DFT-r2SCAN run on CaCu4Al2 [I4/mmm] finished: surface energy of the most stable facet and termination = 0.93 J/m2
BEEF-vdW, on RPBE's structures run on Sr2GaSi [Amm2], (001) face finished: ΔE_CO* (BEEF-vdW) = -0.67 eV
DFT-r2SCAN run on Y3Cu4Ge4 [Immm], (114) surface finished: surface energy γ = 1.38 J/m2
DFT-r2SCAN run on PtS [P4_2/m], (121) face (remark: on (121), C next to Pt, O to S) finished: activation barrier E_a for dissociative adsorption of CO2(g) calculated with the r2SCAN functional = 1.133 eV, ΔE‡_diss(CO2*, r²SCAN) = 1.54 eV, energy of the CO2 dissociation transition state with the r2SCAN functional = 1.13 eV
r²SCAN+rVV10 run on Al2Te3 [Cc] finished: cell volume per atom = 31.9 Å^3/atom
DFT-r2SCAN run on Sr6Rh5O15 [R32], neutral v_O, in the oxygen-rich limit finished: defect formation enthalpy ΔH_f = 2.36 eV
the study of adsorption in HSE06+D4 (starting from r²SCAN's structures) run on HfNi2B2 [I4/mmm], (112) face finished: H adsorption energy (HSE06+D4) = -0.86 eV, S adsorption energy (HSE06+D4) = -2.28 eV, E_ads(H) − E_ads(S) (HSE06+D4) = 1.42 eV
DFT-r2SCAN run on Y2Au2Zn15 [R-3m], (10-11) surface finished: vacuum work function = 4.00 eV